Relaxed structures from a DFT study of these cases:
- N on O's site with added H near the interface of amorphous Al2O3 on β-Ga2O3(-201)
- N on O's site near the interface of amorphous Al2O3 on β-Ga2O3(-201)

They can include metastable forms and reference structures, such as a clean host or a free molecule. Learned potentials proposed many of the starting structures, and made any amorphous part.

A periodic cell (Al48Ga60HNO161, charge +1, net moment 1 μB), relaxed in r2SCAN:
271
Lattice="10.5862 0 0 0.3246 10.5813 0 0 0 25.3893" pbc="T T T"
Al 0.458 9.927 0.023
Ga 5.965 8.669 0.121
Ga 3.675 6.646 0.207
Ga 9.878 2.244 0.345
Ga 7.824 0.13 0.411
Ga 1.685 4.225 0.438
O 3.372 4.845 0.827
O 5.443 6.928 0.787
O 7.597 9.065 1.042
O 0.981 2.664 1.094
O 0.395 5.505 1.075
O 4.76 9.934 1.105
O 9.587 0.456 1.18
O 3.876 1.897 1.235
O 6.205 4.006 1.159
O 8.384 6.121 1.163
O 6.648 1.414 1.269
O 2.609 7.674 1.283
O 10.485 8.474 1.307
O 1.846 10.415 1.312
O 8.814 3.37 1.415
Ga 6.451 5.866 2.014
Ga 4.335 3.744 2.076
Ga 2.075 1.584 2.225
Ga 1.036 7.165 2.232
Ga 8.688 8.002 2.174
Ga 3.21 9.258 2.157
Ga 5.067 0.766 2.403
Ga 7.269 2.878 2.471
Ga 9.378 4.928 2.473
Ga 10.842 10.089 2.621
O 4.939 5.285 3.136
O 2.768 3.188 3.174
O 7.12 7.335 3.157
O 3.314 0.366 3.295
O 5.5 2.504 3.321
O 9.891 6.691 3.26
O 7.664 4.614 3.362
O 2.066 6.016 3.43
O 4.28 8.172 3.423
O 1.49 8.81 3.401
O 0.624 1.055 3.486
O 9.261 9.416 3.452
O 6.442 10.237 3.52
O 8.316 1.752 3.608
O 10.515 3.917 3.579
Ga 3.78 6.477 3.944
Ga 5.985 8.509 4.003
Ga 7.796 0.075 4.126
Ga 10.007 2.246 4.134
Ga 1.656 4.341 4.058
Ga 3.182 0.502 5.146
Ga 9.751 6.851 5.123
Ga 5.363 2.626 5.159
Ga 7.548 4.744 5.203
Ga 1.383 8.927 5.235
O 4.881 0.946 5.731
O 9.248 5.184 5.747
O 0.841 7.258 5.746
O 7.048 3.062 5.769
O 3.062 9.416 5.761
O 2.032 1.697 5.937
O 1.487 4.478 5.932
O 3.66 6.586 5.865
O 5.857 8.677 5.899
O 7.691 0.217 5.971
O 9.857 2.377 5.99
O 4.226 3.804 5.966
O 6.402 5.937 5.953
O 8.602 8.015 5.953
O 10.791 10.136 5.967
Ga 2.636 3.236 6.943
Ga 4.836 5.372 6.93
Ga 4.089 8.326 6.944
Ga 6.261 10.409 6.92
Ga 0.497 1.103 6.965
Ga 8.127 1.986 6.964
Ga 10.266 4.125 6.996
Ga 1.889 6.214 6.953
Ga 7.054 7.453 6.963
Ga 9.236 9.551 6.964
O 9.327 0.744 7.973
O 6.592 1.357 7.983
O 0.896 2.889 7.987
O 8.702 3.529 8.046
O 3.104 5.011 7.997
O 0.342 5.636 8.015
O 5.271 7.09 7.989
O 2.523 7.753 7.966
O 7.458 9.195 7.983
O 4.722 9.862 7.985
O 1.526 0.038 8.211
O 3.66 2.143 8.152
O 5.872 4.293 8.213
O 8.069 6.394 8.241
O 10.26 8.499 8.218
Ga 5.38 2.56 8.508
Ga 3.222 0.462 8.752
Ga 7.555 4.738 8.833
Ga 9.769 6.827 8.793
Ga 1.37 8.935 8.765
Ga 9.201 0.904 9.815
Ga 0.76 3.061 9.842
Ga 7.333 9.389 9.838
Ga 2.959 5.172 9.855
Ga 5.181 7.219 9.85
H 5.063 3.759 10.265
O 0.306 1.364 10.394
O 5.173 2.791 10.429
O 2.469 3.482 10.399
O 6.851 7.713 10.437
O 9.034 9.81 10.402
O 4.703 5.516 10.467
O 5.837 0.021 10.598
O 3.111 0.643 10.617
O 10.216 4.285 10.622
O 4.01 8.412 10.614
O 1.255 9.101 10.627
N 8.026 2.126 10.674
O 7.422 4.942 10.714
O 1.832 6.362 10.664
O 9.667 7.011 10.662
Ga 1.343 0.289 11.612
Ga 4.629 9.977 11.587
Ga 6.474 1.51 11.686
Ga 3.466 2.425 11.664
Ga 8.669 3.724 11.665
Ga 0.263 5.794 11.69
Ga 7.92 6.697 11.703
Ga 2.447 7.893 11.67
Ga 10.09 8.764 11.655
Ga 5.737 4.717 11.994
O 1.965 1.819 12.646
O 4.116 3.989 12.643
O 10.714 10.303 12.627
O 4.752 1.271 12.668
O 8.548 8.215 12.675
O 2.884 9.63 12.659
O 9.696 2.6 12.828
O 6.869 3.371 12.785
O 1.298 4.692 12.842
O 9.111 5.445 12.771
O 6.366 6.232 12.809
O 0.694 7.555 12.782
O 5.683 8.989 12.837
O 7.539 0.468 12.853
O 3.48 6.859 12.936
Ga 9.241 0.914 13.375
Ga 0.803 3.024 13.4
Ga 7.38 9.374 13.441
Ga 2.946 5.182 13.473
Ga 5.118 7.394 13.528
Al 2.781 9.782 14.436
Al 4.661 1.258 14.502
Al 6.893 3.405 14.599
Al 9.132 5.538 14.605
Al 0.561 7.679 14.607
O 4.444 10.202 14.918
O 6.29 1.777 14.99
O 1.286 0.296 15.136
O 8.557 3.912 15.068
O 0.188 6.007 15.107
O 9.083 1.01 15.197
O 0.733 2.959 15.223
O 5.66 4.575 15.212
O 2.167 8.277 15.154
O 3.518 2.353 15.337
O 2.879 5.088 15.272
O 8.006 6.718 15.323
O 7.258 9.519 15.27
O 5.309 7.425 15.353
O 9.982 8.79 15.404
Al 6.428 6.121 15.946
Al 1.851 1.757 16.016
Al 7.294 0.709 16.134
Al 4.057 3.93 16.109
Al 9.637 2.773 16.222
Al 5.558 9.099 16.194
Al 10.494 10.39 16.19
Al 8.46 8.319 16.445
Al 1.351 5.188 16.454
O 7.949 2.314 17.027
Al 2.335 8.349 16.971
O 5.634 0.166 17.063
O 0.101 1.417 17.13
O 10.473 4.21 17.19
O 8.712 10.238 17.25
O 1.498 6.816 17.336
O 6.744 8.103 17.348
O 3.942 9.096 17.256
O 2.644 4.194 17.428
O 6.931 5.269 17.398
O 1.041 9.506 17.446
O 2.601 1.082 17.55
O 5.089 3.531 17.662
O 9.31 7.207 17.708
Al 4.084 0.181 17.926
Al 6.969 3.421 18.099
Al 1.073 0.47 18.296
Al 8.217 5.95 18.371
Al 3.803 4.12 18.729
Al 0.328 7.423 18.703
Al 7.783 0.526 18.85
Al 10.216 4.107 18.925
O 8.462 4.257 18.988
Al 6.618 8.267 19.128
O 6.625 1.915 19.161
O 10.702 5.748 19.559
O 2.096 7.91 19.618
O 4.366 0.45 19.673
O 4.168 5.565 19.662
O 7.479 6.804 19.727
O 4.912 8.341 19.712
O 7.536 9.626 19.724
O 9.142 0.687 19.9
O 0.465 2.869 19.854
O 10.297 8.589 19.926
O 1.167 0.177 19.959
O 3.484 2.938 19.999
Al 3.598 7.177 20.121
Al 5.215 2.067 20.283
Al 1.938 3.062 20.822
Al 4.408 9.714 20.799
Al 10.526 1.272 20.912
Al 1.229 9.107 20.852
Al 9.056 9.596 20.881
O 5.813 3.718 20.966
Al 5.025 5.296 21.34
Al 0.325 5.815 21.31
Al 7.984 6.487 21.4
O 1.662 4.651 21.672
O 9.24 5.23 21.84
O 4.082 6.858 21.805
O 2.91 9.421 21.769
O 8.644 8.024 21.93
O 10.601 10.234 21.927
O 5.4 1.471 21.978
O 1.569 1.818 21.957
O 0.905 7.318 22.002
O 6.404 6.233 22.078
O 5.538 9.312 22.088
O 9.495 2.204 22.241
O 8.142 10.543 22.323
Al 6.158 0.062 22.749
Al 5.607 3.132 22.763
O 4.288 4.402 22.766
Al 5.479 7.635 22.827
Al 8.892 3.73 22.899
Al 9.257 0.64 23.218
Al 2.646 4.748 23.172
O 7.193 3.698 23.492
Al 3.101 9.399 23.559
Al 1.735 1.708 23.68
Al 0.977 7.36 23.735
Al 8.623 8.278 23.679
O 6.914 7.952 23.996
O 3.053 0.52 24.102
O 2.059 3.394 24.155
O 2.19 6.119 24.22
O 9.864 7.029 24.243
O 4.265 8.147 24.193
O 1.523 8.941 24.264
O 0.234 1.018 24.364
O 5.27 2.413 24.41
O 9.754 4.131 24.415
O 9.407 9.717 24.407
O 6.199 10.49 24.507
O 8.255 1.662 24.681
Al 4.487 0.966 25.137
Al 6.822 2.874 25.14
Al 9.581 5.645 25.296

A periodic cell (Al48Ga60HNO161, charge +1, net moment 1 μB), relaxed in r2SCAN:
271
Lattice="10.5862 0 0 0.3246 10.5813 0 0 0 25.3893" pbc="T T T"
Al 0.467 9.936 0.023
Ga 5.979 8.682 0.123
Ga 3.688 6.66 0.207
Ga 9.891 2.259 0.338
Ga 7.84 0.142 0.418
Ga 1.701 4.238 0.434
O 3.388 4.859 0.824
O 5.456 6.944 0.79
O 7.609 9.078 1.044
O 0.996 2.677 1.09
O 0.403 5.515 1.073
O 4.773 9.95 1.105
O 9.603 0.471 1.179
O 3.893 1.911 1.237
O 6.221 4.016 1.153
O 8.397 6.136 1.161
O 6.662 1.429 1.268
O 2.623 7.688 1.283
O 10.499 8.492 1.308
O 1.862 10.428 1.309
O 8.84 3.382 1.422
Ga 6.474 5.885 2.009
Ga 4.356 3.763 2.08
Ga 2.097 1.6 2.22
Ga 1.053 7.184 2.235
Ga 8.705 8.024 2.18
Ga 3.227 9.274 2.156
Ga 5.085 0.792 2.409
Ga 7.287 2.895 2.467
Ga 9.41 4.947 2.465
Ga 10.861 10.11 2.621
O 4.962 5.306 3.133
O 2.788 3.205 3.168
O 7.138 7.356 3.163
O 3.338 0.385 3.296
O 5.524 2.528 3.334
O 7.686 4.641 3.342
O 9.912 6.716 3.258
O 2.087 6.034 3.432
O 4.298 8.191 3.419
O 1.508 8.829 3.401
O 0.655 1.072 3.483
O 9.277 9.448 3.453
O 6.464 10.261 3.518
O 8.335 1.773 3.607
O 10.54 3.941 3.582
Ga 3.801 6.496 3.943
Ga 6 8.537 4
Ga 7.81 0.101 4.141
Ga 10.032 2.262 4.117
Ga 1.685 4.356 4.061
Ga 3.225 0.526 5.146
Ga 9.776 6.894 5.123
Ga 5.402 2.661 5.185
Ga 7.583 4.784 5.171
Ga 1.411 8.954 5.235
O 4.919 0.978 5.736
O 9.279 5.221 5.74
O 7.095 3.109 5.766
O 0.869 7.285 5.75
O 3.089 9.443 5.756
O 4.251 3.85 5.949
O 1.528 4.494 5.936
O 3.687 6.612 5.864
O 8.629 8.086 5.919
O 5.873 8.717 5.894
O 7.7 0.276 5.99
O 2.104 1.722 5.969
O 9.913 2.386 5.97
O 6.447 5.961 5.969
O 10.825 10.169 5.965
Ga 10.363 4.135 6.932
Ga 4.865 5.4 6.93
Ga 7.072 7.534 6.924
Ga 4.121 8.363 6.937
Ga 0.542 1.133 6.962
Ga 8.145 2.006 6.961
Ga 2.717 3.252 6.98
Ga 1.927 6.244 6.959
Ga 9.267 9.596 6.965
Ga 6.274 10.509 6.983
O 9.351 0.767 7.971
O 6.592 1.475 8.039
O 0.953 2.905 7.988
O 8.818 3.525 7.988
O 3.143 5.033 8.001
O 0.378 5.655 8.009
O 5.292 7.129 7.986
O 2.556 7.785 7.965
O 7.475 9.253 7.98
O 4.741 9.9 7.989
O 1.569 0.077 8.215
O 3.756 2.209 8.235
O 5.923 4.345 8.215
O 8.136 6.488 8.157
O 10.3 8.541 8.212
Ga 7.668 4.785 8.521
Ga 3.264 0.518 8.761
Ga 5.43 2.672 8.818
Ga 9.824 6.869 8.782
Ga 1.411 8.975 8.763
Ga 9.205 0.909 9.813
Ga 0.761 3.067 9.84
Ga 5.157 7.274 9.844
Ga 7.339 9.389 9.838
Ga 3.014 5.145 9.865
H 6.511 5.154 10.299
O 0.308 1.366 10.392
O 2.463 3.484 10.42
O 7.475 5.01 10.448
O 6.855 7.706 10.416
O 9.035 9.813 10.4
O 4.743 5.554 10.473
O 3.108 0.639 10.626
O 10.18 4.269 10.62
O 3.984 8.432 10.621
O 1.25 9.096 10.626
O 6.141 10.566 10.594
N 8.03 2.127 10.674
O 5.254 2.825 10.697
O 1.849 6.333 10.661
O 9.663 7.012 10.652
Ga 1.328 0.278 11.616
Ga 6.42 1.512 11.633
Ga 10.079 8.754 11.65
Ga 4.614 9.977 11.63
Ga 3.471 2.383 11.652
Ga 8.665 3.679 11.703
Ga 0.252 5.781 11.65
Ga 7.881 6.71 11.721
Ga 2.434 7.88 11.668
Ga 5.509 4.5 11.998
O 1.947 1.794 12.642
O 10.691 10.287 12.627
O 4.712 1.186 12.712
O 9.034 5.417 12.725
O 6.291 6.095 12.673
O 8.523 8.209 12.678
O 2.86 9.609 12.666
O 7.498 0.468 12.831
O 9.686 2.568 12.845
O 6.883 3.399 12.779
O 3.962 3.918 12.772
O 0.669 7.535 12.775
O 5.673 8.916 12.825
O 1.214 4.687 12.862
O 3.448 6.831 12.939
Ga 9.202 0.885 13.371
Ga 0.797 2.989 13.405
Ga 7.345 9.378 13.432
Ga 2.841 5.199 13.515
Ga 5.128 7.297 13.485
Al 2.764 9.752 14.441
Al 4.641 1.23 14.526
Al 6.879 3.4 14.596
Al 9.106 5.518 14.582
Al 0.532 7.664 14.603
O 4.427 10.166 14.928
O 6.273 1.773 14.991
O 1.271 0.271 15.143
O 8.547 3.895 15.062
O 10.74 5.993 15.098
O 9.061 0.989 15.194
O 0.72 2.936 15.229
O 5.639 4.562 15.213
O 2.139 8.251 15.155
O 2.839 5.085 15.308
O 7.979 6.699 15.295
O 5.301 7.393 15.317
O 7.239 9.509 15.263
O 3.501 2.328 15.364
O 9.958 8.777 15.398
Al 6.411 6.107 15.95
Al 1.833 1.732 16.026
Al 7.276 0.697 16.132
Al 4.034 3.913 16.117
Al 9.623 2.757 16.222
Al 5.532 9.075 16.172
Al 10.475 10.373 16.186
Al 8.438 8.308 16.434
Al 1.327 5.171 16.475
O 7.938 2.3 17.028
Al 2.314 8.326 16.972
O 5.611 0.146 17.054
O 0.084 1.395 17.13
O 10.453 4.193 17.194
O 8.691 10.222 17.247
O 1.471 6.799 17.341
O 6.721 8.078 17.333
O 3.924 9.064 17.254
O 2.622 4.174 17.449
O 6.927 5.252 17.394
O 1.015 9.479 17.45
O 2.581 1.049 17.556
O 5.077 3.525 17.666
O 9.288 7.199 17.7
Al 4.067 0.153 17.927
Al 6.958 3.409 18.1
Al 1.051 0.444 18.299
Al 8.207 5.936 18.372
Al 3.794 4.113 18.736
Al 0.307 7.42 18.698
Al 7.774 0.516 18.847
Al 10.201 4.095 18.932
O 8.447 4.244 18.994
Al 6.608 8.257 19.118
O 6.614 1.902 19.158
O 10.681 5.744 19.557
O 2.088 7.901 19.617
O 4.357 0.439 19.671
O 4.162 5.561 19.663
O 7.469 6.796 19.724
O 4.906 8.335 19.711
O 7.527 9.615 19.718
O 9.134 0.678 19.897
O 0.456 2.861 19.857
O 10.286 8.581 19.926
O 1.157 0.165 19.962
O 3.479 2.929 20.006
Al 3.591 7.172 20.121
Al 5.205 2.058 20.28
Al 1.931 3.058 20.823
Al 4.404 9.707 20.8
Al 10.52 1.264 20.912
Al 1.221 9.096 20.855
Al 9.047 9.591 20.88
O 5.809 3.713 20.96
Al 5.024 5.293 21.338
Al 0.319 5.816 21.307
Al 7.98 6.486 21.399
O 1.657 4.652 21.667
O 9.236 5.23 21.84
O 4.079 6.854 21.805
O 2.906 9.416 21.769
O 8.64 8.022 21.929
O 10.593 10.229 21.928
O 5.396 1.467 21.975
O 1.565 1.814 21.958
O 0.903 7.32 21.999
O 6.401 6.231 22.08
O 5.534 9.309 22.089
O 9.491 2.201 22.239
O 8.139 10.539 22.324
Al 6.154 0.06 22.748
Al 5.605 3.129 22.758
O 4.287 4.4 22.763
Al 5.479 7.633 22.829
Al 8.89 3.729 22.897
Al 9.256 0.64 23.218
Al 2.646 4.753 23.165
O 7.191 3.696 23.486
Al 3.103 9.4 23.558
Al 1.741 1.711 23.679
Al 0.979 7.364 23.733
Al 8.624 8.285 23.678
O 6.916 7.956 23.996
O 3.056 0.522 24.103
O 2.065 3.399 24.15
O 2.188 6.12 24.218
O 9.867 7.036 24.24
O 4.264 8.145 24.194
O 1.526 8.945 24.264
O 0.239 1.023 24.362
O 5.27 2.412 24.407
O 9.754 4.136 24.412
O 9.411 9.723 24.409
O 6.201 10.492 24.506
O 8.262 1.67 24.681
Al 4.49 0.966 25.141
Al 6.82 2.875 25.135
Al 9.586 5.652 25.292

A periodic cell (Al48Ga60HNO161, charge +2), relaxed in r2SCAN:
271
Lattice="10.5862 0 0 0.3246 10.5813 0 0 0 25.3893" pbc="T T T"
Al 0.467 9.94 0.024
Ga 5.976 8.678 0.118
Ga 3.685 6.655 0.196
Ga 9.893 2.26 0.341
Ga 7.84 0.136 0.423
Ga 1.701 4.236 0.431
O 3.386 4.855 0.833
O 5.451 6.939 0.79
O 0.998 2.678 1.102
O 0.403 5.514 1.081
O 7.599 9.078 1.065
O 4.775 9.942 1.123
O 9.602 0.468 1.193
O 3.899 1.908 1.249
O 6.228 4.004 1.167
O 8.392 6.111 1.17
O 6.665 1.41 1.301
O 2.619 7.679 1.282
O 10.488 8.489 1.324
O 1.862 10.429 1.32
O 8.848 3.362 1.454
Ga 6.471 5.867 1.989
Ga 4.35 3.754 2.08
Ga 3.219 9.266 2.145
Ga 2.097 1.598 2.225
Ga 1.049 7.169 2.224
Ga 8.709 8.017 2.175
Ga 5.092 0.779 2.41
Ga 7.289 2.881 2.48
Ga 9.397 4.934 2.479
Ga 10.853 10.107 2.629
O 4.965 5.294 3.132
O 7.15 7.325 3.149
O 2.792 3.196 3.186
O 3.347 0.383 3.312
O 9.904 6.709 3.262
O 5.532 2.511 3.36
O 7.691 4.599 3.393
O 2.077 6.03 3.44
O 4.287 8.183 3.416
O 1.506 8.822 3.395
O 0.656 1.067 3.5
O 9.269 9.447 3.485
O 10.538 3.942 3.601
O 6.454 10.258 3.57
O 8.326 1.78 3.669
Ga 3.797 6.482 3.924
Ga 6.004 8.505 3.933
Ga 10.038 2.264 4.123
Ga 1.684 4.351 4.064
Ga 7.807 0.105 4.169
Ga 9.77 6.881 5.118
Ga 3.226 0.515 5.15
Ga 5.404 2.642 5.195
Ga 7.595 4.731 5.223
Ga 1.41 8.939 5.22
O 4.925 0.965 5.799
O 9.281 5.22 5.768
O 0.856 7.282 5.761
O 5.877 8.635 5.846
O 3.086 9.431 5.765
O 7.069 3.067 5.887
O 1.519 4.486 5.945
O 3.678 6.596 5.857
O 8.621 8.067 5.945
O 10.822 10.161 5.945
O 2.116 1.716 5.978
O 9.922 2.4 5.993
O 4.253 3.832 5.954
O 6.445 5.932 5.955
O 7.637 0.316 6.06
Ga 6.237 10.264 6.789
Ga 4.865 5.389 6.918
Ga 1.918 6.223 6.945
Ga 7.085 7.448 6.943
Ga 4.086 8.309 6.929
Ga 0.574 1.111 6.954
Ga 8.249 2.056 6.993
Ga 2.71 3.254 6.984
Ga 10.356 4.163 6.982
Ga 9.281 9.569 6.959
O 9.393 0.729 7.923
O 0.949 2.89 8.007
O 8.802 3.606 8.045
O 3.13 5.003 7.99
O 0.394 5.66 8.042
O 5.295 7.124 7.96
O 2.557 7.749 7.975
O 7.458 9.26 7.972
O 4.765 9.867 7.956
O 1.594 0.057 8.221
O 3.82 2.16 8.188
O 5.922 4.382 8.22
O 8.129 6.471 8.227
O 10.311 8.537 8.22
O 6.926 1.718 8.685
Ga 3.302 0.483 8.771
Ga 7.617 4.823 8.785
Ga 9.83 6.867 8.812
Ga 1.433 8.952 8.778
Ga 5.346 2.805 8.892
Ga 9.277 0.697 9.758
Ga 5.121 7.245 9.825
Ga 7.281 9.352 9.836
H 8.086 2.764 9.874
Ga 0.731 3.055 9.861
Ga 2.94 5.156 9.852
N 7.688 1.827 9.958
O 0.243 1.356 10.408
O 2.448 3.469 10.396
O 4.641 5.576 10.425
O 6.82 7.666 10.392
O 9.006 9.699 10.391
O 3.093 0.647 10.621
O 1.804 6.362 10.645
O 3.96 8.441 10.589
O 1.235 9.1 10.631
O 6.097 10.54 10.587
O 5.226 2.823 10.723
O 10.161 4.244 10.678
O 7.477 4.847 10.671
O 9.647 6.98 10.678
Ga 1.329 0.273 11.622
Ga 6.365 1.494 11.628
Ga 4.582 9.965 11.636
Ga 3.469 2.433 11.693
Ga 5.646 4.554 11.736
Ga 0.278 5.805 11.689
Ga 7.843 6.708 11.707
Ga 2.438 7.881 11.672
Ga 10.067 8.722 11.693
Ga 8.677 3.916 11.919
O 1.929 1.812 12.622
O 10.672 10.294 12.609
O 7.514 0.467 12.721
O 4.694 1.179 12.711
O 9.667 2.56 12.739
O 6.965 3.289 12.703
O 4.091 3.969 12.697
O 6.307 6.078 12.69
O 8.49 8.209 12.671
O 2.85 9.613 12.667
O 1.269 4.685 12.849
O 9.103 5.513 12.834
O 0.674 7.544 12.793
O 5.662 8.906 12.809
O 3.449 6.845 12.936
Ga 9.188 0.896 13.354
Ga 0.775 3.005 13.383
Ga 7.327 9.396 13.415
Ga 2.93 5.167 13.489
Ga 5.138 7.28 13.486
Al 2.77 9.745 14.45
Al 4.639 1.22 14.531
Al 6.877 3.388 14.553
Al 0.554 7.666 14.628
Al 9.129 5.547 14.676
O 4.431 10.156 14.919
O 6.28 1.762 14.95
O 8.549 3.897 15.022
O 1.269 0.268 15.127
O 0.188 5.998 15.129
O 9.054 0.99 15.169
O 0.692 2.919 15.195
O 5.66 4.547 15.199
O 2.155 8.25 15.171
O 7.237 9.531 15.243
O 3.495 2.327 15.345
O 2.863 5.07 15.286
O 7.984 6.716 15.335
O 5.311 7.39 15.318
O 9.962 8.776 15.398
Al 6.409 6.095 15.945
Al 1.824 1.731 16.01
Al 7.267 0.705 16.128
Al 4.044 3.905 16.112
Al 9.621 2.758 16.213
Al 5.535 9.08 16.174
Al 10.479 10.374 16.177
Al 8.439 8.319 16.449
Al 1.354 5.184 16.477
O 5.605 0.171 17.032
O 7.933 2.317 16.997
Al 2.324 8.335 16.993
O 0.081 1.399 17.113
O 10.462 4.193 17.177
O 8.69 10.234 17.24
O 6.725 8.11 17.339
O 3.934 9.077 17.259
O 2.631 4.179 17.44
O 6.922 5.259 17.398
O 1.486 6.805 17.352
O 1.019 9.491 17.445
O 2.578 1.059 17.544
O 5.079 3.523 17.656
O 9.293 7.201 17.707
Al 4.069 0.169 17.923
Al 6.961 3.411 18.089
Al 1.049 0.456 18.295
Al 8.207 5.939 18.377
Al 3.801 4.116 18.733
Al 0.311 7.417 18.705
Al 7.777 0.512 18.854
Al 10.209 4.096 18.92
O 8.455 4.244 18.979
O 6.622 1.904 19.149
Al 6.607 8.26 19.125
O 10.687 5.74 19.556
O 2.094 7.908 19.616
O 4.364 0.442 19.668
O 4.167 5.561 19.663
O 7.469 6.798 19.728
O 4.908 8.336 19.718
O 7.531 9.616 19.726
O 0.461 2.859 19.848
O 9.139 0.678 19.899
O 10.291 8.582 19.929
O 1.161 0.169 19.959
O 3.485 2.93 20
Al 3.594 7.172 20.125
Al 5.215 2.059 20.279
Al 1.936 3.056 20.817
Al 4.405 9.711 20.8
Al 10.524 1.266 20.912
Al 1.227 9.101 20.851
Al 9.053 9.587 20.883
O 5.815 3.713 20.961
Al 5.027 5.292 21.338
Al 0.323 5.811 21.307
Al 7.982 6.483 21.402
O 1.66 4.648 21.666
O 9.24 5.228 21.846
O 4.079 6.852 21.81
O 2.906 9.42 21.771
O 8.645 8.018 21.931
O 10.598 10.23 21.932
O 5.402 1.467 21.978
O 1.566 1.815 21.956
O 0.906 7.314 22.001
O 6.403 6.23 22.084
O 5.531 9.311 22.095
O 9.493 2.199 22.246
O 8.142 10.532 22.335
Al 6.155 0.059 22.753
Al 5.609 3.129 22.757
O 4.291 4.397 22.764
Al 5.48 7.632 22.828
Al 8.894 3.728 22.899
Al 9.26 0.637 23.218
Al 2.649 4.75 23.162
O 7.195 3.697 23.49
Al 3.103 9.401 23.558
Al 1.739 1.711 23.676
Al 0.981 7.362 23.733
Al 8.627 8.285 23.677
O 6.919 7.957 24
O 3.054 0.522 24.11
O 2.064 3.398 24.152
O 2.191 6.116 24.223
O 9.868 7.035 24.25
O 4.266 8.146 24.199
O 1.526 8.943 24.271
O 0.239 1.024 24.37
O 5.274 2.415 24.414
O 9.75 4.122 24.43
O 9.409 9.723 24.421
O 6.199 10.493 24.516
O 8.257 1.671 24.7
Al 4.489 0.972 25.139
Al 6.827 2.879 25.131
Al 9.589 5.647 25.297
